Formula & Space group & System & Theory & Remark & Result & observed \\
\hline
Hf1 O6 Pb2 Ti1 & P4mm & - & SevenNet-0 (machine-learned potential) & - & shear modulus (Hill average) 42.96 GPa; Young's modulus (Hill average) 112.7 GPa; energy relative to the Imm2 structure -11.26 meV/atom; Poisson's ratio (Hill average) 0.312; longitudinal speed of sound in a polycrystal 4.221 km/s; transverse speed of sound in a polycrystal 2.208 km/s & - \\
C3 Sn1 & P-4m2 & - & PBE & - & shear modulus (Hill average) 125.6 GPa; Young's modulus (Hill average) 310.8 GPa; elastic constant C11 386.3 GPa; elastic constant C12 46.75 GPa; elastic constant C13 115.0 GPa & - \\
cadmium telluride & - & - & PBEsol & - & shear modulus (Hill average) 14.03 GPa; Young's modulus (Hill average) 37.83 GPa; elastic constant C11 52.74 GPa; elastic constant C12 35.75 GPa; elastic constant C44 19.65 GPa & shear modulus 14.2 GPa, Young's modulus 38 GPa (polycrystal, 298 K), C11 53.3 GPa (zinc blende), C12 36.5 GPa (zinc blende), C44 20.4 GPa (cubic) \\
As2 Ba1 Co1 Pd1 & I-4m2 & - & MACE-MPA-0 (machine-learned potential) & not the ground state & shear modulus (Hill average) 23.53 GPa; Young's modulus (Hill average) 61.70 GPa; elastic constant C11 102.1 GPa; elastic constant C12 25.63 GPa; elastic constant C13 45.37 GPa; elastic constant C33 60.19 GPa & - \\
Ag1 Al2 Ni1 & R-3m & - & EAM (force field) & doubtful: it relaxed to a cell whose proportions differ from the given one's by over 8% & shear modulus (Hill average) 34.15 GPa; Young's modulus (Hill average) 92.36 GPa; elastic constant C11 174.4 GPa; elastic constant C12 88.32 GPa; elastic constant C13 70.47 GPa; elastic constant C33 140.0 GPa & - \\
half-Heusler VFeSb & - & lattice parameters set to NbFeSb values & PBEsol & - & shear modulus (Hill average) 45.75 GPa; Young's modulus (Hill average) 121.5 GPa; elastic constant C11 223.5 GPa; elastic constant C12 64.72 GPa; elastic constant C44 31.08 GPa & - \\
Al2 In1 O6 Sc1 & Cm & - & MACE-MPA-0+D3(BJ) (machine-learned potential) & - & shear modulus (Hill average) 65.20 GPa; Young's modulus (Hill average) 168.0 GPa; Poisson's ratio (Hill average) 0.288; longitudinal speed of sound in a polycrystal 6.835 km/s; transverse speed of sound in a polycrystal 3.727 km/s; elastic Debye temperature 557.2 K & - \\
S7 Se1 Ti4 & R3m & lattice parameters set to Ge4S7Se values & PBE & doubtful & shear modulus (Hill average) 20.55 GPa; Young's modulus (Hill average) 52.38 GPa; elastic constant C11 71.30 GPa; elastic constant C12 27.31 GPa; elastic constant C13 16.78 GPa; elastic constant C33 83.40 GPa & - \\
Cd1 Co1 S2 Sb2 & Pm & - & PET-OMat-S (machine-learned potential) & - & shear modulus (Hill average) 30.64 GPa; Young's modulus (Hill average) 80.65 GPa; Poisson's ratio (Hill average) 0.316; longitudinal speed of sound in a polycrystal 4.268 km/s; transverse speed of sound in a polycrystal 2.214 km/s; elastic Debye temperature 266.6 K & - \\
Fe3 Mo5 Zr4 & C2/m & - & PET-OMat-S (machine-learned potential) & - & shear modulus (Hill average) 44.91 GPa; Young's modulus (Hill average) 122.8 GPa & - \\
Al3 As2 Sb1 & I-4m2 & lattice parameters set to Ga3As2Sb values & PET-MAD-S 1.6 (machine-learned potential) & - & shear modulus (Hill average) 35.05 GPa; Young's modulus (Hill average) 88.86 GPa; elastic constant C11 115.4 GPa; elastic constant C12 27.05 GPa; elastic constant C13 48.53 GPa; elastic constant C33 94.81 GPa & - \\
zinc tetraphosphide & P21/c & lattice parameters set to CdP4 values & SevenNet-l3i5 (machine-learned potential) & - & shear modulus (Hill average) 12.18 GPa; Young's modulus (Hill average) 31.34 GPa; Poisson's ratio (Hill average) 0.287; longitudinal speed of sound in a polycrystal 3.690 km/s; transverse speed of sound in a polycrystal 2.018 km/s; elastic Debye temperature 242.7 K & - \\
wurtzite InAs & P63mc & - & optB88-vdW & doubtful & shear modulus (Hill average) 22.14 GPa; Young's modulus (Hill average) 57.59 GPa; elastic constant C11 79.64 GPa; elastic constant C12 38.20 GPa; elastic constant C13 25.29 GPa; elastic constant C33 96.46 GPa & InAs (F-43m): shear modulus 28 GPa, Young's modulus 76 GPa (polycrystal) \\
Ag1 Ca2 Ge1 & P4/mmm & - & SevenNet-l3i5 (machine-learned potential) & - & shear modulus (Hill average) 17.36 GPa; Young's modulus (Hill average) 45.95 GPa; highest zone-centre vibration of the computed cell 185.9 cm⁻¹ & - \\
Al2 S1 Se1 & P-3m1 & - & PBE+D3(BJ) & - & shear modulus (Hill average) 19.58 GPa; Young's modulus (Hill average) 48.94 GPa; elastic constant C11 101.4 GPa; elastic constant C12 26.95 GPa; elastic constant C13 9.76 GPa & - \\
In5Ga3S8 & P3m1 & - & MACE-MPA-0+D3(BJ) (machine-learned potential) & - & shear modulus (Hill average) 17.80 GPa; Young's modulus (Hill average) 43.50 GPa; elastic constant C11 74.62 GPa; elastic constant C12 25.15 GPa; elastic constant C13 0.82 GPa; elastic constant C33 46.45 GPa & - \\
C2 Mo1 Ta1 & P-3m1 & - & SevenNet-l3i5 (machine-learned potential) & - & shear modulus (Hill average) 122.7 GPa; Young's modulus (Hill average) 318.5 GPa; elastic constant C11 383.4 GPa; elastic constant C12 162.0 GPa; elastic constant C13 186.9 GPa; elastic constant C33 571.8 GPa & - \\
Ni2Ag2CdGe & P-6m2 & - & PET-OMat-S (machine-learned potential) & - & shear modulus (Hill average) 31.16 GPa; Young's modulus (Hill average) 85.55 GPa; elastic constant C11 170.3 GPa; elastic constant C12 100.5 GPa; elastic constant C13 75.57 GPa; elastic constant C33 168.7 GPa & - \\
Ge3Si3N8 & R-3m & - & SevenNet-0 (machine-learned potential) & - & shear modulus (Hill average) 158.5 GPa; Young's modulus (Hill average) 400.1 GPa; elastic constant C11 546.6 GPa; elastic constant C12 183.4 GPa; elastic constant C13 125.7 GPa; elastic constant C33 563.6 GPa & - \\
Ba2 Ca2 Hg1 O8 Pd3 & P4/mmm & - & PET-OMat-S (machine-learned potential) & - & shear modulus (Hill average) 27.98 GPa; Young's modulus (Hill average) 75.68 GPa; elastic constant C11 201.6 GPa; elastic constant C12 71.75 GPa; elastic constant C13 35.94 GPa; elastic constant C33 117.2 GPa & - \\
S2 Te1 Zn3 & P3m1 & - & PBE & - & shear modulus (Hill average) 28.00 GPa; Young's modulus (Hill average) 72.16 GPa; elastic constant C11 99.43 GPa; elastic constant C12 36.17 GPa; elastic constant C13 32.10 GPa & - \\
niobium arsenide & I41md & lattice parameters set to NbP values & PBEsol & - & shear modulus (Hill average) 112.5 GPa; Young's modulus (Hill average) 295.7 GPa; elastic constant C11 405.6 GPa; elastic constant C12 243.7 GPa; elastic constant C13 201.2 GPa; elastic constant C33 314.7 GPa & - \\
Ba1 O6 Sr1 Zr2 & R3m & - & rigid-ion Morse (force field) & doubtful & shear modulus (Hill average) 102.7 GPa; Young's modulus (Hill average) 259.0 GPa; elastic constant C11 387.7 GPa; elastic constant C12 77.63 GPa; elastic constant C44 77.44 GPa; Poisson's ratio (Hill average) 0.262 & - \\
Co1 Fe2 Ni1 & P4/mmm & - & MACE-MPA-0 (machine-learned potential) & - & shear modulus (Hill average) 57.32 GPa; Young's modulus (Hill average) 153.2 GPa; elastic constant C11 190.5 GPa; elastic constant C12 116.3 GPa; elastic constant C13 153.3 GPa; elastic constant C33 199.6 GPa & - \\